Computed values

| Crystal | System | Method | Si-Si distance at the transition state (a bond that the reaction breaks, shorter of two) [Å] | Si-Si distance at the transition state (a bond that the reaction breaks, longer of two) [Å] | Lower bound for the imaginary wavenumber at the transition state [cm^-1] |
|---|---|---|---|---|---|
| Si(110) with a monolayer of H (one on each outermost Si atom) | etch step (*Si)(*SiH)SiF2 → the surface without it + SiF2(g) (SiF2 leaving; once the site has reacted with 1 HF), in-plane cell area of 1.25 nm² | r2SCAN+rVV10 | 2.40 | 2.93 | 238 |